DFT results

r2SCAN meta-GGA run on tetragonal CoCu2Ga6 (space group I4/mmm) finished: atomic volume = 15.4 Å^3/atom